Simulation summary

LiLaScCd (F-43m) was studied in HSE, where its formation energy per atom equals -0.12 eV atom⁻¹. Within r²SCAN+D3(BJ), LaHI2 (R3m) is found to have an atomic volume of 30.1 A^3/atom.